ωB97M-V/SMD//B3LYP-D4 run on SiH2(GeH3)-OH (SiGe cluster model) + HF + H3O⁺ at TS1 of aqueous Si-O bond cleavage, 3 further explicit waters, etchant at 1 mol/L, its parts already together, associative path; at this point: Si-F forms and 3 H transfers finished: Si-O WBO (bond to leaving group) = 0.55, IAO-derived charge of the silicon center = 0.88 e, partial charge on the leaving oxygen from intrinsic atomic orbital analysis = -0.82 e, Wiberg bond index (WBI) for the incipient Si–F bond = 0.20
ωB97M-V/SMD//B3LYP-D4 run on first transition state in the aqueous cleavage of the Si-O bond of Si(CH3)2(OH)-OSiH3 (a cluster model of a low-k organosilicate) by HF2⁻ with NH4⁺, 3 further explicit waters, etchant at 1 mol/L, its parts already together, associative path; at this point: Si-F forms finished: Si-O WBO (bond to leaving group) = 0.57, IAO-derived charge of the silicon center = 1.69 e, partial charge on the leaving oxygen from intrinsic atomic orbital analysis = -1.01 e, Wiberg bond index (WBI) for the incipient Si–F bond = 0.23
ωB97M-V/SMD//B3LYP-D4 run on TS2 of Si-O bond cleavage in the SiO2 model cluster Si(OSiH3)F2-OSiH3 under aqueous acid hydrolysis with H3O⁺, 6 further explicit waters, etchant at 1 mol/L, associative path; at this point: H transfer finished: Si-O WBO (bond to leaving group) = 0.71, IAO-derived charge of the silicon center = 1.95 e, partial charge on the leaving oxygen from intrinsic atomic orbital analysis = -1.01 e
ωB97M-V/SMD//B3LYP-D4 run on first intermediate in the aqueous cleavage of the Si-O bond of SiH(OSiH3)2-OSiH3 (a cluster model of hydrogen silsesquioxane) by HF2⁻, 3 further explicit waters, etchant at 1 mol/L, associative path; at this point: adduct finished: Si-O WBO (bond to leaving group) = 0.55, IAO-derived charge of the silicon center = 1.63 e, partial charge on the leaving oxygen from intrinsic atomic orbital analysis = -1.01 e, Wiberg index of the Si–F bond just formed = 0.41
ωB97M-V/SMD//B3LYP-D4 run on 1st intermediate of aq. Si-O cleavage by H3PO4 (Si(OH)3-OSi(OH)2F, cluster model for SiO2), 3 further explicit waters, etchant at 1 mol/L, associative path; at this point: adduct finished: Si-O WBO (bond to leaving group) = 0.67, IAO-derived charge of the silicon center = 1.90 e, partial charge on the leaving oxygen from intrinsic atomic orbital analysis = -1.02 e
ωB97M-V/SMD//B3LYP-D4 run on the third transition state in the aqueous cleavage of the Si-O bond of SiF3-OH by H2PO4⁻, 3 further explicit waters, etchant at 1 mol/L, associative path; at this point: Si-O breaks finished: Si-O WBO (bond to leaving group) = 0.09, IAO-derived charge of the silicon center = 2.11 e, partial charge on the leaving oxygen from intrinsic atomic orbital analysis = -0.81 e
ωB97M-V/SMD//B3LYP-D4 run on the second transition state in the aqueous cleavage of the Si-O bond of Si(OH)F2-OH by water, 3 further explicit waters, in pure water, associative path; at this point: H transfer finished: Si-O WBO (bond to leaving group) = 0.69, IAO-derived charge of the silicon center = 1.98 e, partial charge on the leaving oxygen from intrinsic atomic orbital analysis = -0.89 e
ωB97M-V/SMD//B3LYP-D4 run on second transition state in the aqueous cleavage of the Si-O bond of Si(OSiH3)3-OH (a cluster model of SiO2) by OH⁻ with N(CH3)4⁺, 3 further explicit waters, etchant at 1 mol/L, its parts already together, associative path; at this point: Si-O breaks and H transfer finished: Si-O WBO (bond to leaving group) = 0.19, IAO-derived charge of the silicon center = 1.88 e, partial charge on the leaving oxygen from intrinsic atomic orbital analysis = -0.89 e
ωB97M-V/SMD//B3LYP-D4 run on second transition state of water attack on the SiO2 model cluster Si(OH)2F-OSi(OH)3 in aqueous solution (Si–O cleavage pathway), 1 further explicit water, in pure water, associative path; at this point: 2 H transfers finished: Si-O WBO (bond to leaving group) = 0.52, IAO-derived charge of the silicon center = 1.92 e, partial charge on the leaving oxygen from intrinsic atomic orbital analysis = -1.04 e
ωB97M-V/SMD//B3LYP-D4 run on the first intermediate in the aqueous cleavage of the Si-O bond of Si(OH)2-O in the ring Si(OH)2O(SiH2O)2 (a cluster model of strained SiO2) by HF with HCl, 3 further explicit waters, etchant at 1 mol/L, its parts already together, associative path; at this point: adduct finished: Si-O WBO (bond to leaving group) = 0.67, IAO-derived charge of the silicon center = 1.94 e, partial charge on the leaving oxygen from intrinsic atomic orbital analysis = -1.01 e, Wiberg index of the Si–F bond just formed = 0.56
ωB97M-V/SMD//B3LYP-D4 run on the first intermediate in the aqueous cleavage of the Si-O bond of SiF3-OSi(OH)3 (a cluster model of SiO2) by acid hydrolysis with H3O⁺, 6 further explicit waters, etchant at 1 mol/L, associative path; at this point: adduct finished: Si-O WBO (bond to leaving group) = 0.67, IAO-derived charge of the silicon center = 2.01 e, partial charge on the leaving oxygen from intrinsic atomic orbital analysis = -1.02 e
ωB97M-V/SMD//B3LYP-D4 run on second transition state of Si-O bond breaking during aqueous etching of SiO2 with HF (modeled by the SiF3-OSi(OH)3 cluster), 2 further explicit waters, etchant at 1 mol/L, associative path; at this point: Si-O forms and H transfer finished: Si-O WBO (bond to leaving group) = 0.58, IAO-derived charge of the silicon center = 2.05 e, partial charge on the leaving oxygen from intrinsic atomic orbital analysis = -0.96 e, Wiberg bond index (WBI) for the incipient Si–O bond = 0.05